- C6H6F4N4O8 (P21/c): r²SCAN+rVV10 computed band gap E_g 4.4 eV
- Rb2P2S6 (Immm): r²SCAN+rVV10 m_e*[001] 0.61 m_e, effective electron mass in the a direction 0.74 m_e, conduction-band effective mass along b 2.8 m_e
- Li2Ni3RhO8 (C2/m): r²SCAN+U maximum spin moment within an atomic sphere 1.54 Bohr magnetons
- Rb3K4O4 (Amm2): HSE06 computed band gap E_g 0.0 eV
- Li2BaNpF8 (C2): r2SCAN energy above the convex hull 22 meV per atom, cohesive energy per atom 5.16 eV/atom, crystal density 5.32 g/cm^3, formation energy per atom including spin-orbit coupling -3.775 eV/atom
- nitric acid monohydrate (Pna21): r²SCAN+rVV10 m_e*[001] 3.7 m_e, conduction-band effective mass along b 6.5 m_e, effective electron mass in the a direction 14 m_e
- InGa2AlO6 (C2/c): r2SCAN energy separation ΔE to the next valence band 0.30 eV
- Sr2Au15Sb2 (R-3m): r2SCAN maximum ρλ over the transport axes 28.8 ×10⁻¹⁶ Ω m²